underdense amorphous InGaZnO4 of density 5.24 g/cm³, O atom (bonded to 1 In, 1 Ga and 2 Zn; 2.80 Å from the defect) at an O vacancy (charge 0; the missing O was bonded to 1 In, 2 Ga and 1 Zn; nearest metals Zn at 1.7 Å, Ga at 1.8 Å, Ga at 1.9 Å, In at 2.5 Å and Zn at 3.7 Å) | LAK on r2SCAN geometries (remark: such values missed their lab check; a learned potential made the glass; the sign means little, as η is near 1) | oxygen-17 quadrupolar coupling C_Q: -4.09 MHz
amorphous In-Ga-Zn-O (In:Ga:Zn = 1:1:2), O atom (bonded to 1 In, 2 Ga and 1 Zn; 3.08 Å from the defect) at an O vacancy holding one H (charge +1; as H on metal; the missing O was bonded to 1 In and 2 Zn; nearest metals Zn at 1.8 Å, In at 2.0 Å, Zn at 2.8 Å, Zn at 2.9 Å and Zn at 3.0 Å) | HSE06 on r2SCAN geometries (remark: such values missed their lab check; a learned potential made the glass) | oxygen-17 quadrupolar coupling C_Q: 3.55 MHz